Calculated properties

Ru(0001) (clean surface), reaction [C6H13S]* + Ru(EtCp)2 → EtCp* + [C6H13S]Ru(EtCp) (Ru(EtCp)2 = bis(ethylcyclopentadienyl)ruthenium) at a full inhibitor layer of hexanethiol (bound by HexSH → C6H13S* + ½ H2; 5.7 per nm²), A = 1.57 nm², P = 10 Pa
functional: transition-state theory on r2SCAN+rVV10
remark: not checked against measurements; an inhibitor lifts off the surface, over an unknown barrier; from a constrained structure, not a true saddle; with estimated vibrations
log10 of the prefactor of the reaction from the adsorbed state in s⁻¹ at 250 °C: 12.8
lg(k/s⁻¹) for the reaction starting from the adsorbed state, 250 °C: -49.9

W(110) (clean surface), reaction [C11H19O2]* + Hf(NMe2)4 → NMe2* + [C11H19O2]Hf(NMe2)3* (Hf(NMe2)4 = tetrakis(dimethylamido)hafnium) at a full inhibitor layer of 2,2,6,6-tetramethyl-3,5-heptanedione (enol) (bound by Hthd → C11H19O2* + ½ H2; 1.3 per nm²), A = 1.48 nm², P = 10 Pa
functional: transition-state theory on r2SCAN+rVV10
remark: not checked against measurements; from a constrained structure, not a true saddle; with estimated vibrations
log10 of the prefactor of the reaction from the adsorbed state in s⁻¹ at 250 °C: 8.5
lg(k/s⁻¹) for the reaction starting from the adsorbed state, 250 °C: -38.9

methylated amorphous SiO$_{2}$ with 2.8 Si-CH$_{3}$/nm² and 1.4 OH/nm² (model of SiOCH), reaction AlH3(NMe3) → AlH3* + NMe3 (AlH3(NMe3) = trihydrido(trimethylamine)aluminium), A = 1.45 nm², P = 10 Pa
functional: transition-state theory on r2SCAN+rVV10
remark: this method missed its lab check on sticking probabilities; one patch of a glass that a learned potential made; the saddle may be that of another motion; the slab may have a lower form; with estimated vibrations
log10 of the prefactor of the reaction from the adsorbed state in s⁻¹ at 250 °C: 11.7
lg(k/s⁻¹) for the reaction starting from the adsorbed state, 250 °C: 3.8